Simulation summary

Within r²SCAN+rVV10, barium thallium oxide (Ba3Tl2O) in Cmcm is found to have a calculated energy band gap of 0.0 eV.